First-principles data

Hf3RhO [Cmcm]; r²SCAN; Λ50 at 300 K (phonon BTE, r2SCAN): 24.5 nm; 4-phonon to total scattering rate ratio for heat-carrying modes (phonon BTE, r2SCAN, 300 K): 6.1 %; r2SCAN isotope effect P = (κ_pure − κ_nat)/κ_nat on the lattice thermal conductivity at 300 K: 0.34 %
Ca2Sr2P2O [I4/mmm]; r²SCAN; r2SCAN-BTE phonon thermal conductivity at 300 K, maximised over all directions: 4.38 W/m·K